{"compound": "gaseous MoO2I2", "system": "10 Pa in N2 carrier gas at 100 Pa", "method": "unimolecular rate theory on CCSD(T)//PBE0-D3(BJ)", "remark": "the same calculation in ωB97M-V missed its lab check on main-group rates", "log₁₀ k_uni,tot (s⁻¹), upper bound for one-step decomposition at T = 100 °C": -23.0, "log₁₀ k_uni,tot (s⁻¹), upper bound for one-step decomposition at T = 200 °C": -15.3, "log₁₀ k_uni,tot (s⁻¹), upper bound for one-step decomposition at T = 300 °C": -10.3, "log₁₀ k_uni,tot (s⁻¹), upper bound for one-step decomposition at T = 400 °C": -6.9, "lower-limit temperature for total one-step unimolecular decomposition at 0.01 s⁻¹ [°C]": 640}
{"compound": "gaseous Al(CH3)Br2", "system": "10 Pa in N2 carrier gas at 100 Pa", "method": "unimolecular rate theory on PBE0-D3(BJ)", "remark": "the same calculation in ωB97M-V missed its lab check on main-group rates", "log₁₀ k_uni,tot (s⁻¹), upper bound for one-step decomposition at T = 100 °C": -28.0, "log₁₀ k_uni,tot (s⁻¹), upper bound for one-step decomposition at T = 200 °C": -18.5, "log₁₀ k_uni,tot (s⁻¹), upper bound for one-step decomposition at T = 300 °C": -12.5, "log₁₀ k_uni,tot (s⁻¹), upper bound for one-step decomposition at T = 400 °C": -8.4, "lower-limit temperature for total one-step unimolecular decomposition at 0.01 s⁻¹ [°C]": 675}
{"compound": "gaseous CH3NHCCH", "system": "10 Pa in 100 Pa of N2", "method": "unimolecular rate theory on r²SCAN-D4//PBE0-D3(BJ)", "remark": "the same calculation in ωB97M-V missed its lab check on main-group rates; faster routes may be missing", "log₁₀ k_uni,tot (s⁻¹), upper bound for one-step decomposition at T = 100 °C": -15.2, "log₁₀ k_uni,tot (s⁻¹), upper bound for one-step decomposition at T = 200 °C": -8.7, "log₁₀ k_uni,tot (s⁻¹), upper bound for one-step decomposition at T = 300 °C": -4.6, "log₁₀ k_uni,tot (s⁻¹), upper bound for one-step decomposition at T = 400 °C": -1.9, "lower-limit temperature for total one-step unimolecular decomposition at 0.01 s⁻¹ [°C]": 395}
{"compound": "gaseous Al(CH3)2F", "system": "10 Pa in N2 carrier gas at 100 Pa", "method": "unimolecular rate theory on CCSD(T)//PBE0-D3(BJ)", "remark": "the same calculation in ωB97M-V missed its lab check on main-group rates", "log₁₀ k_uni,tot (s⁻¹), upper bound for one-step decomposition at T = 100 °C": -30.7, "log₁₀ k_uni,tot (s⁻¹), upper bound for one-step decomposition at T = 200 °C": -20.4, "log₁₀ k_uni,tot (s⁻¹), upper bound for one-step decomposition at T = 300 °C": -13.7, "log₁₀ k_uni,tot (s⁻¹), upper bound for one-step decomposition at T = 400 °C": -9.0, "lower-limit temperature for total one-step unimolecular decomposition at 0.01 s⁻¹ [°C]": 645}
{"compound": "gaseous CH3CH(CH3)NCHCH3", "system": "10 Pa in N2 carrier gas at 100 Pa", "method": "unimolecular rate theory on ωB97M(2)//PBE0-D3(BJ)", "remark": "the same calculation in ωB97M-V missed its lab check on main-group rates; faster routes may be missing", "log₁₀ k_uni,tot (s⁻¹), upper bound for one-step decomposition at T = 100 °C": -24.5, "log₁₀ k_uni,tot (s⁻¹), upper bound for one-step decomposition at T = 200 °C": -15.0, "log₁₀ k_uni,tot (s⁻¹), upper bound for one-step decomposition at T = 300 °C": -8.8, "log₁₀ k_uni,tot (s⁻¹), upper bound for one-step decomposition at T = 400 °C": -4.5, "lower-limit temperature for total one-step unimolecular decomposition at 0.01 s⁻¹ [°C]": 475}
{"compound": "gaseous CH3C(CH3)2CH3", "system": "10 Pa in N2 carrier gas at 100 Pa", "method": "unimolecular rate theory on ωB97M-V//PBE0-D3(BJ)", "remark": "this method missed its lab check on main-group rates", "log₁₀ k_uni,tot (s⁻¹), upper bound for one-step decomposition at T = 100 °C": -30.3, "log₁₀ k_uni,tot (s⁻¹), upper bound for one-step decomposition at T = 200 °C": -19.6, "log₁₀ k_uni,tot (s⁻¹), upper bound for one-step decomposition at T = 300 °C": -12.6, "log₁₀ k_uni,tot (s⁻¹), upper bound for one-step decomposition at T = 400 °C": -7.7, "lower-limit temperature for total one-step unimolecular decomposition at 0.01 s⁻¹ [°C]": 570}
{"compound": "gaseous SiI3CH2CHCH2", "system": "10 Pa in 100 Pa of N2", "method": "unimolecular rate theory on r²SCAN-D4//PBE0-D3(BJ)", "remark": "the same calculation in ωB97M-V missed its lab check on main-group rates; faster routes may be missing", "log₁₀ k_uni,tot (s⁻¹), upper bound for one-step decomposition at T = 100 °C": -15.3, "log₁₀ k_uni,tot (s⁻¹), upper bound for one-step decomposition at T = 200 °C": -8.0, "log₁₀ k_uni,tot (s⁻¹), upper bound for one-step decomposition at T = 300 °C": -3.3, "log₁₀ k_uni,tot (s⁻¹), upper bound for one-step decomposition at T = 400 °C": 0.0, "lower-limit temperature for total one-step unimolecular decomposition at 0.01 s⁻¹ [°C]": 335}
{"compound": "gaseous HfF3", "system": "10 Pa in N2 carrier gas at 100 Pa", "method": "unimolecular rate theory on r²SCAN-D4//PBE0-D3(BJ)", "remark": "the same calculation in ωB97M-V missed its lab check on main-group rates", "log₁₀ k_uni,tot (s⁻¹), upper bound for one-step decomposition at T = 100 °C": -78.9, "log₁₀ k_uni,tot (s⁻¹), upper bound for one-step decomposition at T = 200 °C": -59.3, "log₁₀ k_uni,tot (s⁻¹), upper bound for one-step decomposition at T = 300 °C": -46.7, "log₁₀ k_uni,tot (s⁻¹), upper bound for one-step decomposition at T = 400 °C": -37.8}
{"compound": "gaseous Ir(EtCp)(cod)", "system": "10 Pa in 100 Pa of N2, cod: 1,5-cyclooctadiene", "method": "unimolecular rate theory on PBE0-D3(BJ)", "remark": "the same calculation in ωB97M-V missed its lab check on main-group rates; faster routes may be missing", "log₁₀ k_uni,tot (s⁻¹), upper bound for one-step decomposition at T = 100 °C": -26.7, "log₁₀ k_uni,tot (s⁻¹), upper bound for one-step decomposition at T = 200 °C": -16.9, "log₁₀ k_uni,tot (s⁻¹), upper bound for one-step decomposition at T = 300 °C": -10.6, "log₁₀ k_uni,tot (s⁻¹), upper bound for one-step decomposition at T = 400 °C": -6.1, "lower-limit temperature for total one-step unimolecular decomposition at 0.01 s⁻¹ [°C]": 530}
{"compound": "gaseous Ru(cymene)(tmm)", "system": "10 Pa in 100 Pa of N2, cymene: p-cymene, tmm: trimethylenemethane", "method": "unimolecular rate theory on r²SCAN-D4//PBE0-D3(BJ)", "remark": "the same calculation in ωB97M-V missed its lab check on main-group rates", "log₁₀ k_uni,tot (s⁻¹), upper bound for one-step decomposition at T = 100 °C": -23.0, "log₁₀ k_uni,tot (s⁻¹), upper bound for one-step decomposition at T = 200 °C": -14.0, "log₁₀ k_uni,tot (s⁻¹), upper bound for one-step decomposition at T = 300 °C": -8.1, "log₁₀ k_uni,tot (s⁻¹), upper bound for one-step decomposition at T = 400 °C": -4.0, "lower-limit temperature for total one-step unimolecular decomposition at 0.01 s⁻¹ [°C]": 465}
{"compound": "gaseous PhMe", "system": "10 Pa in N2 carrier gas at 100 Pa", "method": "unimolecular rate theory on r²SCAN-D4//PBE0-D3(BJ)", "remark": "the same calculation in ωB97M-V missed its lab check on main-group rates; faster routes may be missing", "log₁₀ k_uni,tot (s⁻¹), upper bound for one-step decomposition at T = 100 °C": -33.3, "log₁₀ k_uni,tot (s⁻¹), upper bound for one-step decomposition at T = 200 °C": -22.8, "log₁₀ k_uni,tot (s⁻¹), upper bound for one-step decomposition at T = 300 °C": -15.9, "log₁₀ k_uni,tot (s⁻¹), upper bound for one-step decomposition at T = 400 °C": -11.1, "lower-limit temperature for total one-step unimolecular decomposition at 0.01 s⁻¹ [°C]": 715}
{"compound": "gaseous cyclo[C(CH2CH3)CH2CH2CHCHCH]", "system": "10 Pa in N2 carrier gas at 100 Pa", "method": "unimolecular rate theory on ωB97M-V//PBE0-D3(BJ)", "remark": "this method missed its lab check on main-group rates; faster routes may be missing", "log₁₀ k_uni,tot (s⁻¹), upper bound for one-step decomposition at T = 100 °C": -21.5, "log₁₀ k_uni,tot (s⁻¹), upper bound for one-step decomposition at T = 200 °C": -13.0, "log₁₀ k_uni,tot (s⁻¹), upper bound for one-step decomposition at T = 300 °C": -7.4, "log₁₀ k_uni,tot (s⁻¹), upper bound for one-step decomposition at T = 400 °C": -3.4, "lower-limit temperature for total one-step unimolecular decomposition at 0.01 s⁻¹ [°C]": 445}
{"compound": "gaseous C2H2", "system": "10 Pa in N2 carrier gas at 100 Pa", "method": "unimolecular rate theory on ωB97M-V//PBE0-D3(BJ)", "remark": "this method missed its lab check on main-group rates; faster routes may be missing", "log₁₀ k_uni,tot (s⁻¹), upper bound for one-step decomposition at T = 100 °C": -65.9, "log₁₀ k_uni,tot (s⁻¹), upper bound for one-step decomposition at T = 200 °C": -49.3, "log₁₀ k_uni,tot (s⁻¹), upper bound for one-step decomposition at T = 300 °C": -38.5, "log₁₀ k_uni,tot (s⁻¹), upper bound for one-step decomposition at T = 400 °C": -30.9}
{"compound": "gaseous WO3", "system": "10 Pa in 100 Pa of N2", "method": "unimolecular rate theory on ωB97M-V//PBE0-D3(BJ)", "remark": "this method missed its lab check on main-group rates; the fastest channel needs a change of spin, so may be far slower; spin-contaminated", "log₁₀ k_uni,tot (s⁻¹), upper bound for one-step decomposition at T = 100 °C": -66.1, "log₁₀ k_uni,tot (s⁻¹), upper bound for one-step decomposition at T = 200 °C": -49.4, "log₁₀ k_uni,tot (s⁻¹), upper bound for one-step decomposition at T = 300 °C": -38.5, "log₁₀ k_uni,tot (s⁻¹), upper bound for one-step decomposition at T = 400 °C": -31.0}
{"compound": "gaseous RuF4", "system": "10 Pa in N2 carrier gas at 100 Pa", "method": "unimolecular rate theory on ωB97M(2)//PBE0-D3(BJ)", "remark": "the same calculation in ωB97M-V missed its lab check on main-group rates", "log₁₀ k_uni,tot (s⁻¹), upper bound for one-step decomposition at T = 100 °C": -30.4, "log₁₀ k_uni,tot (s⁻¹), upper bound for one-step decomposition at T = 200 °C": -20.9, "log₁₀ k_uni,tot (s⁻¹), upper bound for one-step decomposition at T = 300 °C": -14.9, "log₁₀ k_uni,tot (s⁻¹), upper bound for one-step decomposition at T = 400 °C": -10.7}
{"compound": "gaseous Co(acac)2", "system": "10 Pa in 100 Pa of N2, acac: acetylacetonate", "method": "unimolecular rate theory on ωB97M(2)//PBE0-D3(BJ)", "remark": "the same calculation in ωB97M-V missed its lab check on main-group rates", "log₁₀ k_uni,tot (s⁻¹), upper bound for one-step decomposition at T = 100 °C": -21.0, "log₁₀ k_uni,tot (s⁻¹), upper bound for one-step decomposition at T = 200 °C": -12.9, "log₁₀ k_uni,tot (s⁻¹), upper bound for one-step decomposition at T = 300 °C": -8.0, "log₁₀ k_uni,tot (s⁻¹), upper bound for one-step decomposition at T = 400 °C": -4.6, "lower-limit temperature for total one-step unimolecular decomposition at 0.01 s⁻¹ [°C]": 505}
{"compound": "gaseous WO2Br", "system": "10 Pa in N2 carrier gas at 100 Pa", "method": "unimolecular rate theory on ωB97M(2)//PBE0-D3(BJ)", "remark": "the same calculation in ωB97M-V missed its lab check on main-group rates", "log₁₀ k_uni,tot (s⁻¹), upper bound for one-step decomposition at T = 100 °C": -43.1, "log₁₀ k_uni,tot (s⁻¹), upper bound for one-step decomposition at T = 200 °C": -31.3, "log₁₀ k_uni,tot (s⁻¹), upper bound for one-step decomposition at T = 300 °C": -23.7, "log₁₀ k_uni,tot (s⁻¹), upper bound for one-step decomposition at T = 400 °C": -18.5}
{"compound": "gaseous HCN", "system": "10 Pa in 100 Pa of N2", "method": "unimolecular rate theory on r²SCAN-D4//PBE0-D3(BJ)", "remark": "the same calculation in ωB97M-V missed its lab check on main-group rates", "log₁₀ k_uni,tot (s⁻¹), upper bound for one-step decomposition at T = 100 °C": -62.0, "log₁₀ k_uni,tot (s⁻¹), upper bound for one-step decomposition at T = 200 °C": -46.8, "log₁₀ k_uni,tot (s⁻¹), upper bound for one-step decomposition at T = 300 °C": -36.9, "log₁₀ k_uni,tot (s⁻¹), upper bound for one-step decomposition at T = 400 °C": -29.9}
{"compound": "gaseous MoBr4", "system": "10 Pa in N2 carrier gas at 100 Pa", "method": "unimolecular rate theory on ωB97M(2)//PBE0-D3(BJ)", "remark": "the same calculation in ωB97M-V missed its lab check on main-group rates", "log₁₀ k_uni,tot (s⁻¹), upper bound for one-step decomposition at T = 100 °C": -22.6, "log₁₀ k_uni,tot (s⁻¹), upper bound for one-step decomposition at T = 200 °C": -14.8, "log₁₀ k_uni,tot (s⁻¹), upper bound for one-step decomposition at T = 300 °C": -9.8, "log₁₀ k_uni,tot (s⁻¹), upper bound for one-step decomposition at T = 400 °C": -6.5, "lower-limit temperature for total one-step unimolecular decomposition at 0.01 s⁻¹ [°C]": 620}
{"compound": "gaseous IrCp(CO)2", "system": "10 Pa in 100 Pa of N2", "method": "unimolecular rate theory on CCSD(T)//PBE0-D3(BJ)", "remark": "the same calculation in ωB97M-V missed its lab check on main-group rates; the fastest channel needs a change of spin, so may be far slower; a ground state's spin is unsure", "log₁₀ k_uni,tot (s⁻¹), upper bound for one-step decomposition at T = 100 °C": -21.0, "log₁₀ k_uni,tot (s⁻¹), upper bound for one-step decomposition at T = 200 °C": -12.7, "log₁₀ k_uni,tot (s⁻¹), upper bound for one-step decomposition at T = 300 °C": -7.2, "log₁₀ k_uni,tot (s⁻¹), upper bound for one-step decomposition at T = 400 °C": -3.4, "lower-limit temperature for total one-step unimolecular decomposition at 0.01 s⁻¹ [°C]": 445}
{"compound": "gaseous CH2CHCHCCCH2", "system": "10 Pa in N2 carrier gas at 100 Pa", "method": "unimolecular rate theory on ωB97M(2)//PBE0-D3(BJ)", "remark": "the same calculation in ωB97M-V missed its lab check on main-group rates; faster routes may be missing", "log₁₀ k_uni,tot (s⁻¹), upper bound for one-step decomposition at T = 100 °C": -34.7, "log₁₀ k_uni,tot (s⁻¹), upper bound for one-step decomposition at T = 200 °C": -23.8, "log₁₀ k_uni,tot (s⁻¹), upper bound for one-step decomposition at T = 300 °C": -16.6, "log₁₀ k_uni,tot (s⁻¹), upper bound for one-step decomposition at T = 400 °C": -11.5, "lower-limit temperature for total one-step unimolecular decomposition at 0.01 s⁻¹ [°C]": 720}
{"compound": "gaseous Ru(dmbd)(CO)3", "system": "10 Pa in 100 Pa of N2, dmbd: 2,3-dimethylbutadiene", "method": "unimolecular rate theory on CCSD(T)//PBE0-D3(BJ)", "remark": "the same calculation in ωB97M-V missed its lab check on main-group rates", "log₁₀ k_uni,tot (s⁻¹), upper bound for one-step decomposition at T = 100 °C": -4.7, "log₁₀ k_uni,tot (s⁻¹), upper bound for one-step decomposition at T = 200 °C": 0.2, "log₁₀ k_uni,tot (s⁻¹), upper bound for one-step decomposition at T = 300 °C": 3.4, "log₁₀ k_uni,tot (s⁻¹), upper bound for one-step decomposition at T = 400 °C": 5.5, "lower-limit temperature for total one-step unimolecular decomposition at 0.01 s⁻¹ [°C]": 150}
{"compound": "gaseous SiBr2Cl2", "system": "10 Pa in N2 carrier gas at 100 Pa", "method": "unimolecular rate theory on r²SCAN-D4//PBE0-D3(BJ)", "remark": "the same calculation in ωB97M-V missed its lab check on main-group rates", "log₁₀ k_uni,tot (s⁻¹), upper bound for one-step decomposition at T = 100 °C": -33.7, "log₁₀ k_uni,tot (s⁻¹), upper bound for one-step decomposition at T = 200 °C": -23.4, "log₁₀ k_uni,tot (s⁻¹), upper bound for one-step decomposition at T = 300 °C": -16.8, "log₁₀ k_uni,tot (s⁻¹), upper bound for one-step decomposition at T = 400 °C": -12.3}
{"compound": "gaseous SiI3CH3", "system": "10 Pa in 100 Pa of N2", "method": "unimolecular rate theory on r²SCAN-D4//PBE0-D3(BJ)", "remark": "the same calculation in ωB97M-V missed its lab check on main-group rates", "log₁₀ k_uni,tot (s⁻¹), upper bound for one-step decomposition at T = 100 °C": -21.4, "log₁₀ k_uni,tot (s⁻¹), upper bound for one-step decomposition at T = 200 °C": -13.1, "log₁₀ k_uni,tot (s⁻¹), upper bound for one-step decomposition at T = 300 °C": -7.8, "log₁₀ k_uni,tot (s⁻¹), upper bound for one-step decomposition at T = 400 °C": -4.2, "lower-limit temperature for total one-step unimolecular decomposition at 0.01 s⁻¹ [°C]": 485}